First-principles data

When an isolated sheet of ZrSnS3Se (Cm) (1L) is calculated with r2SCAN+rVV10 (remark: doubtful: the smearing may have much effect on the result), the conduction band minimum below the vacuum level is 6.17 eV.
We ran HSEsol on the (010) surface of SnSi6C (Cm) (7.3 Å film) and found that its conduction band minimum below the vacuum level is 4.51 eV.